DFT results

r2SCAN on HSE06 geometries run on 3C-SiC, silicon–carbon divacancy (V_Si–V_C), 3C polytype, charge 0, spin 1, about C3v symmetry (remark: such values missed their lab check; not corrected for spin contamination) finished: axial ZFS DSS from the spin-spin interaction alone = 2004 MHz, absolute value of the rhombic ZFS parameter E (spin-spin part) = 0.00 MHz